| formula | space group | method | heat of formation [eV per atom] |
|---|---|---|---|
| La4GaBiO | Cmcm, orthorhombic | r²SCAN+rVV10 | -1.44 |
| Na2MnTe3 | C2/m, monoclinic | r²SCAN+rVV10 | -0.72 |
| Sc3Ni2Zn9 | Immm | r²SCAN | -0.33 |
| SbO2H5F6 | P-1 | r²SCAN+rVV10 | -1.84 |
| C4H8N2O3 | P2_1/c, monoclinic | r²SCAN+rVV10 | -0.55 |
| HfZrAuN | Cmcm, orthorhombic | r²SCAN | -1.29 |
| Mg5InGa2 | Imm2, orthorhombic | r²SCAN | -0.09 |
| LaRhSn | C2/m, monoclinic | r²SCAN | -0.94 |
| Rb2BaPuO5 | Immm, orthorhombic | r²SCAN | -2.54 |
| La2Ag3Zn4In | P-4m2 | r²SCAN | -0.31 |
| LaCrRuP2 | I-4m2, tetragonal | r²SCAN | -1.05 |
| YbS2Cl2 | P-1, triclinic | r²SCAN+rVV10 | -1.59 |